Computed values

r²SCAN run on trigonal Ru2KO6 (P-31m) finished: main component Vzz of the EFG tensor at K = -1.20 ×10²¹ V/m², quadrupole asymmetry parameter for potassium = 0.06, K quadrupolar coupling constant CQ (absolute value) = 1.75 MHz, highest ν_NQR(K) = 0.876 MHz, main component Vzz of the EFG tensor at Ru = -1.58 ×10²¹ V/m², quadrupole asymmetry parameter for ruthenium = 0.33
r²SCAN run on Ti2FeNi (P4/mmm) finished: main component Vzz of the EFG tensor at Ti = 1.16 ×10²¹ V/m², quadrupole asymmetry parameter for titanium = 0.65, Ti quadrupolar coupling constant CQ (absolute value) = 6.94 MHz, highest ν_NQR(Ti) = 1.42 MHz, main component Vzz of the EFG tensor at Fe = -1.93 ×10²¹ V/m², quadrupole asymmetry parameter for iron = 0.00
r²SCAN+U+rVV10 run on orthorhombic VCs2I5 (Fmm2) finished: main component Vzz of the EFG tensor at Cs = 2.73 ×10²¹ V/m², quadrupole asymmetry parameter for cesium = 0.41, Cs quadrupolar coupling constant CQ (absolute value) = 0.226 MHz, highest ν_NQR(Cs) = 0.048 MHz, main component Vzz of the EFG tensor at V = -10.2 ×10²¹ V/m², quadrupole asymmetry parameter for vanadium = 0.66
r²SCAN run on orthorhombic Zn2Fe3V2 (Cmmm) finished: main component Vzz of the EFG tensor at V = 1.11 ×10²¹ V/m², quadrupole asymmetry parameter for vanadium = 0.30, V quadrupolar coupling constant CQ (absolute value) = 1.39 MHz, highest ν_NQR(V) = 0.296 MHz, main component Vzz of the EFG tensor at Zn = 1.84 ×10²¹ V/m², quadrupole asymmetry parameter for zinc = 0.03
r²SCAN run on hexagonal Pd2La2SiP (P-6m2) finished: main component Vzz of the EFG tensor at P = -4.20 ×10²¹ V/m², quadrupole asymmetry parameter for phosphorus = 0.00
r²SCAN+U run on monoclinic Np3AcTl2O12 (C2/m) finished: main component Vzz of the EFG tensor at Tl = -8.65 ×10²¹ V/m², quadrupole asymmetry parameter for thallium = 0.60, main component Vzz of the EFG tensor at Ac = -17.7 ×10²¹ V/m², quadrupole asymmetry parameter for actinium = 0.61
r²SCAN run on trigonal Pu2AsO2 (P-3m1) finished: main component Vzz of the EFG tensor at As = -2.04 ×10²¹ V/m², quadrupole asymmetry parameter for arsenic = 0.39, As quadrupolar coupling constant CQ (absolute value) = 15.3 MHz, highest ν_NQR(As) = 7.87 MHz, main component Vzz of the EFG tensor at O = -1.40 ×10²¹ V/m², quadrupole asymmetry parameter for oxygen = 0.37
r²SCAN run on tetragonal PdZrHf4 (P4/mmm) finished: main component Vzz of the EFG tensor at Zr = -2.19 ×10²¹ V/m², quadrupole asymmetry parameter for zirconium = 0.00, Zr quadrupolar coupling constant CQ (absolute value) = 9.32 MHz, highest ν_NQR(Zr) = 2.80 MHz, main component Vzz of the EFG tensor at Pd = -5.25 ×10²¹ V/m², quadrupole asymmetry parameter for palladium = 0.00
r²SCAN+rVV10 run on monoclinic N4H16P2O7 (C2/c) finished: main component Vzz of the EFG tensor at P = 6.17 ×10²¹ V/m², quadrupole asymmetry parameter for phosphorus = 0.03
r²SCAN+rVV10 run on triclinic Nb2Br8Cl (P-1) finished: main component Vzz of the EFG tensor at Nb = -5.66 ×10²¹ V/m², quadrupole asymmetry parameter for niobium = 0.41, Nb quadrupolar coupling constant CQ (absolute value) = 43.8 MHz, highest ν_NQR(Nb) = 7.19 MHz, main component Vzz of the EFG tensor at Cl = 14.5 ×10²¹ V/m², quadrupole asymmetry parameter for chlorine = 0.60
r²SCAN run on rhombohedral Ga4RhNi2Y (R-3m) finished: main component Vzz of the EFG tensor at Y = 1.96 ×10²¹ V/m², quadrupole asymmetry parameter for yttrium = 0.00, main component Vzz of the EFG tensor at Ni = -0.58 ×10²¹ V/m², quadrupole asymmetry parameter for nickel = 0.00, Ni quadrupolar coupling constant CQ (absolute value) = 2.27 MHz, highest ν_NQR(Ni) = 1.14 MHz
r²SCAN+rVV10 run on C12H15N2O4Re (P-1) finished: main component Vzz of the EFG tensor at Re = 2.09 ×10²¹ V/m², quadrupole asymmetry parameter for rhenium = 0.77, Re quadrupolar coupling constant CQ (absolute value) = 97.8 MHz, highest ν_NQR(Re) = 26.9 MHz